First-principles data

At the HSE06-D3(BJ)//r2SCAN+rVV10 level, the reaction Zr(OH)2* + 2 F* → Zr vacancy + ZrF2(OH)2(g) at a top Zr atom (originally bonded to 6 F) on (100) surface of β-ZrF4 (1.54 nm² surface cell) (remark: not checked against measurements) shows a desorption energy of the etch product of 3.61 eV. According to RPBE//r2SCAN+rVV10, the reaction O-H* + O-Hf(NEtMe)3* → (O)2Hf(NEtMe)2* + HNEtMe (later ligand exchange; following O-H* + Hf(NEtMe)4 → O-Hf(NEtMe)3* + HNEtMe; the grafted Hf is bonded to two O and one OH of the surface) on OH-terminated amorphous HfO2 (6.7 OH/nm²) (1.19 nm² surface cell) (remark: r2SCAN+rVV10 missed its lab check on barriers; one patch of a glass that a learned potential made) has an activation barrier (largest rise from a minimum to a saddle) of -0.01 eV. At the DFT-LDA level, Mg-doped polar orthorhombic Hf0.25Zr0.75O2 (Pca2₁) with Mg on 3.12% of cation sites and charge-compensating vacancies on 1.56% of O sites (stress-free, single Zr24Hf7MgO63 special quasirandom structure, collective polarization reversal through the nonpolar tetragonal intermediate) (remark: the same calculation in r2SCAN+rVV10 missed its lab check; real films switch at far lower fields) shows an intrinsic coercive field from the path's steepest slope (forward) of 9.6 MV/cm and an intrinsic coercive field from the path's steepest slope (backward) of 7.8 MV/cm. At the ωB97M-V/SMD//B3LYP-D4 level, the aqueous cleavage of the Si-Ge bond of Si(GeH3)(OH)2-GeH3 (a cluster model of SiGe) by F⁻ (6 further explicit waters, etchant at 1 mol/L, associative path) (remark: this method missed its lab check; ωB97M-V's barriers for Ge and SiGe are far above those from measured etch rates) shows a Gibbs energy barrier at 25 °C (largest rise from the reactants or any minimum reached first) of 28.7 kJ/mol, a log10 of the Eyring rate per bond in s⁻¹ (25 °C, 1 mol/L of etchant) of 7.8 and a log10 of the second-order Eyring rate constant per bond in L mol⁻¹ s⁻¹ (25 °C, dilute limit) of 7.8. At the PBEsol on r2SCAN geometries level, the recoil ejection of H from the surface of initially bare W(110), then modified (added H: 10.6 per nm²) (kick along the outward normal to the H atom, which has 3 H-W bonds to the surface and is outermost, 0.85 nm² cell at 0 K) (remark: the same calculation in r2SCAN missed its lab check on differences between elements' cohesive energies) shows a frozen-atom removal energy (to take neutral H far away with every atom frozen) of 3.33 eV. At the PBEsol + non-self-consistent spin-orbit coupling on rescaled r2SCAN geometries level, a freestanding (001) thin film (t = 1.14 nm) of tantalum phosphide in I41md (asymmetric slab of 8 atomic layers, ordered N adlayer (9 atoms/nm²) on the Ta-terminated top surface, 300 K, transport along the lower-conductivity in-plane <100> direction) (remark: not checked against measurements) shows a ballistic conductance per width of 5.00 G₀/nm, a ballistic conductance per cross-sectional area of 0.342 ×10¹⁵ S/m², a ratio to the bulk's ballistic conductance per area of 9.57 and a ratio to the bulk's conductivity (at the same constant relaxation time) of 8.20. According to LDA on r2SCAN+rVV10 geometries, a shorted capacitor of polar (Pca21) Hf0.5Zr0.5O2 (111) between Rh(111) electrodes (6 cation planes thick, ordered alloy, fcc Rh strained to fit the film, abrupt single-domain model, polarization counted from cubic fluorite, with 1/2 O removed and 1/2 N added for each outermost cation at its top interface, polarized toward the top interface) (remark: not checked against measurements) has an out-of-plane electric field in the film (negative if it opposes the polarization) of -1.6 MV/cm. At the optB86b-vdW on r2SCAN geometries level, Rh hopping between interstitial positions in tantalum in Im-3m (remark: the same calculation in r2SCAN missed its lab check) shows an energy of the highest saddle above the substitutional guest of 4.31 eV. According to r2SCAN ΔSCF on r2SCAN+rVV10 geometries, a C atom (in C2H3O; bonded to 3 H and C) of reacted acetic acid (split into C2H3O (on Ti) and OH (on Ti)) on bare Ti(0001) (coverage 0.84 per nm²) (remark: not checked against measurements; other products may be lower) has a core-level C 1s binding-energy shift (relative to C bonded to 3 H and C in gaseous AcOH, after adding the adsorbate-free surface's work function) of -2.00 eV, an initial-state part of the C 1s shift (relative to C bonded to 3 H and C in gaseous AcOH, after adding the adsorbate-free surface's work function) of 0.71 eV and a final-state (screening) part of the C 1s shift (relative to C bonded to 3 H and C in gaseous AcOH, after adding the adsorbate-free surface's work function) of -2.71 eV. According to harmonic transition-state theory on r2SCAN+rVV10//rev-vdW-DF2, the reaction Ir(CH2CHCHCH2)(Cp)* → Ir(CH2CHCCH2)(Cp)* + H* on Ir(111) precovered with 5.6 NH per nm² (surface cell area 1.61 nm²) (remark: the same calculation in rev-vdW-DF2 missed its lab check on clean surfaces' barriers; the layer has a lower arrangement that the search missed; counts from the reactant's rearranged layer; the top may be too high, as its layer is in a higher form than the reactant's; the search may have missed a lower arrangement of the layer; any barrier to entering the layer is left out; may be too fast, as any rise to the separated fragments isn't counted) has a log10 of the reaction probability per collision from the gas (300 °C, if the layer doesn't block it) of -3.3. At the r2SCAN on HSE06 geometries level, a Pd-for-Si substitution in 4H-silicon carbide (4H polytype, charge 0, spin 1, on the hexagonal site of Si, about Cs symmetry, nucleus: Pd with 4 C at 2.03 to 2.10 Å, part of the defect and with the most spin) (remark: transition-metal guests' couplings missed their lab check; the ground state is unsure; the orbital term is left out, and may be large) shows an axial ¹⁰⁵Pd hyperfine coupling b (A∥ = a + 2b) of 12.7 MHz. At the LAK ΔSCF on r2SCAN geometries level, an In atom (neighbours O at 2.13, 2.15, 2.16 and 2.17 Å; H at 1.86 Å; nearest metal In at 3.30 Å; 1.86 Å from the defect) at an O vacancy holding one H (charge -1; as H on metal; the missing O was bonded to 4 In; nearest metals In at 2.0 Å, In at 2.4 Å, Zn at 2.6 Å, In at 2.8 Å and In at 2.8 Å) in amorphous In-Ga-Zn-O (In:Ga:Zn = 10:1:1) (remark: not checked against measurements; a learned potential made the glass; it may ionize in a larger cell; metals trap two of the electrons, and in HSE06 such forms are almost never as stable as charge +1; includes a lasting rearrangement of the glass; without the cell's charged background, about 0.2 eV higher per unit of positive charge) shows a core-level In 3d binding-energy shift (relative to its element's mean in the defect-free film) of 0.38 eV.